Crystal	Symmetry	System	Method	Remark	Result	observed
Sc3MgN	Pm-3m	-	DFT (PBEsol)	without LO-TO splitting	highest zone-center phonon frequency 403 cm-1	-
Ba4N2FBr	R-3m	-	r2SCAN meta-GGA	-	volume 26.0 Å³/atom	-
InCuAgSc	F-43m	-1% biaxial strain in the (001) plane	DFT (PBEsol)	without LO-TO splitting	highest zone-center phonon frequency 219 cm-1	-
Na2Mg2PBi	P4mm	-	DFT (PBEsol)	-	lowest optical phonon at the zone centre (negative if imaginary) 54.66 cm⁻¹	-
SnAg2Sb	Fm-3m	-	MACE-MPA-0 (machine-learned potential)	-	elastic constant C11 54.47 GPa; elastic constant C12 50.87 GPa; elastic constant C13 47.43 GPa; elastic constant C33 58.02 GPa; elastic constant C44 -1.58 GPa	-
hexagonal LiIO3	-	at 5 GPa	HSE06+BSE	-	binding energy of the lowest direct exciton 0.709 eV; energy of the lowest bright exciton 4.222 eV; refractive index at 589 nm with excitons 2.221	LiIO3 (P63) at ambient pressure: refractive index = 1.86 (single crystal)
NaLi2GaI4	I4/mmm	-	HSE06 hybrid DFT	-	calculated band gap 2.34 eV	-
VMgO2	C2/m	+1% uniaxial strain along [100]	MACE-MPA-0+D3(BJ) (machine-learned potential)	-	volume 10.3 Å³/atom	-
NbAg2LiSe4	P-42m	-	PET-OMat-S (machine-learned potential)	-	volume 30.5 Å³/atom	-
HfSeH2	R3m	-1.5% biaxial strain in the (0001) plane	MACE-MPA-0 (machine-learned potential)	-	energy relative to the unstrained cell 3.996 meV/atom; mean in-plane stress, positive in tension -3.620 GPa	-
BeC2	P42/mnm	-	HSE06 hybrid DFT	-	calculated smallest direct gap 2.983 eV	-
CdSc2Ag	P4/mmm	-	PET-OMat-S (machine-learned potential)	-	volume 21.3 Å³/atom	-
Li3N	Pm-3m	-1.5% uniaxial strain along [001]	WC	-	calculated smallest direct gap 1.656 eV	-
PdFe4Ti	F-43m	-	DFT (PBEsol)	doubtful	formation energy -0.19 eV/atom	-
LaNiCu2	R3m	-	PET-OMat-S (machine-learned potential)	-	lowest optical phonon at the zone centre (negative if imaginary) 72.73 cm⁻¹	-
Ca2Co2BSi	Immm	-3% biaxial strain in the (100) plane, other dimensions held	r2SCAN meta-GGA	-	density of states within about 0.2 eV of the Fermi level 0.436 states/eV per atom; energy relative to the unstrained cell 21.83 meV/atom; mean in-plane stress, positive in tension -7.112 GPa	-